When Re_Ga in β-Ga₂O₃ (space group #12) (charge +4, on the Ga site with 4 O at 1.84 to 1.87 Å, atom: Ga with 6 O at 1.90 to 2.33 Å, 3.7 Å from the defect) is calculated with r²SCAN ΔSCF (remark: such values missed their lab check, which had only other elements), the Ga 2p core-level shift relative to the same site in the perfect crystal is 1.44 eV, the Ga 2p binding energy minus its site-averaged value in the defect-free lattice is 1.40 eV, the initial-state component of the gallium 2p XPS chemical shift, referenced to the same crystallographic site in the defect-free host is 1.49 eV and the core-hole screening component of the gallium 2p XPS chemical shift vs. the same crystallographic site in the defect-free crystal is -0.05 eV.
When an In_Ga-V_Ga pair in wurtzite GaN (charge -3, atom: Ga with 4 N at 1.84 to 1.99 Å, 3.1 Å from the defect) is calculated with PBEsol ΔSCF on r²SCAN geometries (remark: such values missed their lab check, which had only other elements), the ΔE_B(Ga 2p) relative to the perfect crystal is -1.43 eV.
We ran r²SCAN ΔSCF on a Ga atom (neighbours O at 1.80, 1.83 and 2.02 Å; H at 1.55 Å; nearest metal In at 2.99 Å; 1.55 Å from the defect) at an O vacancy holding two H (charge 0; as two H on metals; the missing O was bonded to 2 Ga; nearest metals Ga at 1.7 Å, Ga at 1.9 Å, Ga at 2.6 Å, In at 3.4 Å and In at 3.5 Å) in non-crystalline In-Ga oxide of metal composition In:Ga = 1:2 (remark: not checked against measurements; a learned potential made the glass; includes a lasting rearrangement of the glass) and found that its Ga 2p binding energy relative to the average for gallium in the defect-free film is -0.07 eV.
When a Ga atom (bonded to 4 N at 1.88 to 2.34 Å; 2.0 Å from the defect's centre; 0.9 Å into the GaN from the interface at the N face (000-1) of GaN) at interstitial H (charge +1; 2.8 Å into the GaN from the interface at the N face (000-1) of GaN) in a stack of fully strained Al₀.₂₅Ga₀.₇₅N epilayer on GaN(0001) is calculated with r²SCAN ΔSCF on HSE06 geometries (remark: atoms' shifts narrowly missed their lab check; one small model of the interface; the alloy is an ordered stand-in), the Ga 2p binding energy shift referenced to the average in the interior of defect-free GaN is 1.06 eV.
When a Ga atom (neighbours O at 1.88, 1.89 and 1.93 Å; H at 1.53 Å; nearest metal Ga at 2.87 Å; 1.53 Å from the defect) at an O vacancy holding one H (charge -1; as H on metal; the missing O was bonded to 3 Ga; nearest metals Ga at 1.7 Å, Ga at 1.7 Å, Ga at 1.7 Å, Ga at 3.5 Å and Ga at 3.7 Å) in amorphous 1:4:1 indium-gallium-zinc oxide is calculated with HSE06 ΔSCF on r²SCAN geometries (remark: not checked against measurements; a learned potential made the glass; metals trap two of the electrons, and in HSE06 such forms are almost never as stable as charge +1; without the cell's charged background, about 0.2 eV higher per unit of positive charge), the Ga 2p binding energy relative to the average for gallium in the defect-free film is -0.75 eV.